Computed values

Within PBEsol on HSE06 geometries, the platinum–tin complex (PtSi–SnSi) in diamond cubic silicon [Fd-3m] (charge -1, spin 1/2, about C1 symmetry, nucleus: Si with 4 Si at 2.35 to 2.37 Å, 3.86 Å from the atom with the most spin) (remark: not a gapped ground state in this method; sensitive to the k-mesh) is found to have a local spin population from Voronoi analysis of 0.019 electrons.

Within DD-PBE0 on HSE06 geometries, the silicon–vacancy complex (SiB–VB) in c-boron nitride (charge 0, spin 1, about Cs symmetry, nucleus: N with 3 B at 1.52 to 1.53 Å, with the most spin) is found to have an a_iso(¹⁴N) of 25.4 MHz, a ¹⁴N dipolar HFCC A_dip (A∥ = A_iso + 2A_dip) of 18.0 MHz, a ¹⁴N quadrupole coupling constant e²qQ/h of 2.65 MHz and a local spin population from Voronoi analysis of 0.674 electrons.